compound & space group & system & method & result \\
\hline
Ge$_4$HfNi$_4$Zr$_2$ & No. 71 & -1% [100] uniaxial strain & PBEsol+DMFT & largest screened d-shell local moment in the paramagnetic phase 0.058 μ_B; max. d-shell μ$_{inst}$ 1.000 μ_B; quasi-particle mass in units of the bare band mass 1.198 \\
Au$_3$Co$_3$In$_2$ & No. 6 & - & PBEsol+DMFT & largest screened d-shell local moment in the paramagnetic phase 1.199 μ_B; max. d-shell μ$_{inst}$ 1.698 μ_B; quasi-particle mass in units of the bare band mass 3.415 \\
tetragonal CuNd₂O₄ & I4/mmm & - & PBEsol+DMFT & largest screened d-shell local moment in the paramagnetic phase 0.199 μ_B; max. d-shell μ$_{inst}$ 0.770 μ_B; quasi-particle mass in units of the bare band mass 1.758 \\
FeMnNi$_4$Pt$_2$ & No. 25 & - & PBEsol+DMFT & largest screened d-shell local moment in the paramagnetic phase 3.682 μ_B; max. d-shell μ$_{inst}$ 3.823 μ_B \\
Co4NiPt4Cu & Cm & - & PBEsol+DMFT & largest screened d-shell local moment in the paramagnetic phase 1.351 μ_B; max. d-shell μ$_{inst}$ 1.804 μ_B; quasi-particle mass in units of the bare band mass 2.749 \\
Co$_4$MoPt & No. 216 & ε$_{biax}$ = +2% in the (001) plane & PBEsol+DMFT & largest screened d-shell local moment in the paramagnetic phase 0.518 μ_B; max. d-shell μ$_{inst}$ 1.805 μ_B; quasi-particle mass in units of the bare band mass 1.726 \\
AuBr$_6$Cu & No. 147 & - & PBEsol+DMFT & largest screened d-shell local moment in the paramagnetic phase 0.030 μ_B; max. d-shell μ$_{inst}$ 0.284 μ_B; quasi-particle mass in units of the bare band mass 1.001 \\
AgCoCuPt & No. 25 & - & PBEsol+DMFT & largest screened d-shell local moment in the paramagnetic phase 1.561 μ_B; max. d-shell μ$_{inst}$ 1.851 μ_B; quasi-particle mass in units of the bare band mass 4.756 \\